HSE06 hybrid DFT run on hexagonal La2O3 (P-3m1, No. 164), complex of substitutional fluorine on the oxygen site and a vacant lanthanum site, charge -3, spin 1/2, on the O site with 4 La at a mean 2.39 Å, about Cs symmetry, nucleus: La with 6 O at 2.38 to 2.73 Å and 1 F at 2.48 Å, with the most spin, mean of 2 alike (remark: hardly checked against measurements for such a metal; the orbital term is left out, and may be large; the isotropic part lacks core polarization) finished: principal ¹³⁹La hyperfine value (smallest in size) = 4.56 MHz, principal ¹³⁹La hyperfine value (middle in size) = -12.1 MHz, principal ¹³⁹La hyperfine value (largest in size) = -12.5 MHz
HSE06 hybrid DFT run on HfZrO4 (Pc), La on Zr's site next to Ta on Hf's site, polar orthorhombic phase, Hf and Zr in alternate (001) planes, charge +1, spin 1/2, about C1 symmetry, nucleus: La with 8 O at 2.29 to 2.88 Å, part of the defect, 2.32 Å from the atom with the most spin (remark: a lower, rearranged state exists; the isotropic part lacks core polarization) finished: principal ¹³⁹La hyperfine value (smallest in size) = 78.4 MHz, principal ¹³⁹La hyperfine value (middle in size) = 79.3 MHz, principal ¹³⁹La hyperfine value (largest in size) = 218 MHz